Computed values

1. amorphous SiO2 with 4.1 OH per nm², band of the Si-O stretch of O bonded to Hf and Si (mixed with the motion of the slab's own bonds; one mode per cell) at the reacting site after the step O-H* + HfCl4 → O-HfCl3* + HCl, 1.5 nm² cell: PBEsol (remark: not checked against measurements; one small patch, and a learned potential made the glass; the product may have lower forms; rough, from few k-points) infrared intensity (per cell, summed over both in-plane directions) 390 km/mol